Simulation summary

DFT-r2SCAN run on Ta₇ThN₂ in P4/mmm finished: magnetization M = 0.0 Bohr magnetons per atom
r2SCAN+rVV10 run on TiFe₂O₅ in Cc finished: magnetization M = 0.0 Bohr magnetons per atom
DFT-r2SCAN run on TlK in P-6 finished: formation energy = -0.1 eV atom⁻¹ [lab value: TlK (Cmce): formation enthalpy = -13.5 kcal/mol (298 K)]
DFT-r2SCAN run on NiK₂O₃ in Cmcm finished: formation energy = -1.2 eV atom⁻¹
r2SCAN+rVV10 run on Ra2MgCl6 in P21/c finished: crystal density = 4.46 g/cm^3, decomposition energy ΔEd (compound minus competing phases) = 5 meV atom⁻¹, cohesive energy = 4.17 eV atom⁻¹
DFT-r2SCAN run on gamma-Ag₃SI finished: crystal density = 6.78 g/cm^3, decomposition energy ΔEd (compound minus competing phases) = 31 meV atom⁻¹, cohesive energy = 2.73 eV atom⁻¹ [lab value: Ag3SI (β, Pm-3m): density = 6.86 g/cm³ (single crystal, measured density)]
DFT-HSE06 run on TlKO₂ in R-3m finished: calculated minimum vertical gap between the valence and conduction bands = 2.20 eV
r2SCAN+rVV10 run on CrSbO₄ in Cmmm finished: maximum atomic magnetic moment μ_max = 2.40 μ_B, net magnetization = 0.00 T, energy advantage of parallel spin alignment over the best alternative arrangement = -5 meV per magnetic atom
DFT-r2SCAN run on FeMgO₃ in R3 finished: maximum atomic magnetic moment μ_max = 3.57 μ_B, net magnetization = 0.00 T, energy advantage of parallel spin alignment over the best alternative arrangement = -59 meV per magnetic atom
DFT-r2SCAN run on Ni₃CaB₂ in P6/mmm finished: formation energy = -0.3 eV atom⁻¹
HSEsol run on MgAl2Se4 in P3m1 finished: volume = 23 Å3/atom
DFT-r2SCAN run on CoMnSb in P-43m finished: formation energy = -0.2 eV atom⁻¹
DFT-PBE run on Cs2CdBr4 in Fd-3m finished: formation energy = -1.4 eV atom⁻¹
DFT-HSE06 run on Ba₂Ge in Pnma finished: calculated minimum vertical gap between the valence and conduction bands = 0.32 eV
r2SCAN+U run on Fe₂Ba₃O₇ in P3m1 finished: crystal density = 5.16 g/cm^3, decomposition energy ΔEd (compound minus competing phases) = 117 meV atom⁻¹
DFT-HSE06 run on InLiRb₂I₆ in I4 finished: calculated band gap Eg = 2.2 eV
DFT-PBE run on Gd₂NaO₂F₃ in R3m finished: formation energy = -3.5 eV atom⁻¹
r2SCAN+rVV10 run on VRbN₂ in P4/nmm finished: volume = 15 Å3/atom
DFT-PBE run on Lu₂Cs₃Cl₉ in P-3m1 finished: crystal density = 3.73 g/cm^3, decomposition energy ΔEd (compound minus competing phases) = 16 meV atom⁻¹, cohesive energy = 3.89 eV atom⁻¹
r2SCAN linear response, mean field run on Sr4CrOsTc2O12 in P4/m, transition: Curie finished: MFA Curie temperature from linear-response Jij = 945 K
vdW-DF3-opt2 run on Ge₃Sb₂As₄Te in R3m finished: formation energy = 0.0 eV atom⁻¹
DFT-r2SCAN run on Li₂ZnC₂O₆ in P-1 finished: formation energy = -1.8 eV atom⁻¹
r2SCAN0 run on NaF in Pm-3m finished: magnetization M = 0.0 Bohr magnetons per atom
rev-vdW-DF2 run on Te₂Br in Cmmm finished: formation energy = 0.0 eV atom⁻¹ [lab value: Te2Br (phase not stated): formation enthalpy = -48.22 kJ/mol (298.15 K, e.m.f.)]